First-principles data

At the PBEsol level, Cu substituting for Ru (site 2 of 2) in NbRu3 (P4/mmm) (under -1.6% of biaxial strain in the (001) plane, 4.17% Cu) shows a lattice constant a of 3.788 Å, a lattice constant c of 3.908 Å, a mean distance from the doped site to its 12 nearest neighbours of 2.705 Å and a change in volume per atom of -0.351 %.
At the PBEsol level, a (100) surface slab of Ag₂NiSn (≈9-Å-thick layer with the outermost Ni substituted by Co, indices in the ordered crystal's lattice basis) shows a computed band gap of 0.00 eV.